DFT results

1. CsRbClI (P4mm), -2.4% biaxial strain in the (001) plane: optB88-vdW E_strained − E_unstrained 6.662 meV/atom, average in-plane stress (σxx + σyy)/2 (tensile > 0) -0.978 GPa
2. rock-salt InN (Fm-3m), +1.6% biaxial strain in the (001) plane: RPBE E_strained − E_unstrained 4.854 meV/atom, average in-plane stress (σxx + σyy)/2 (tensile > 0) 3.261 GPa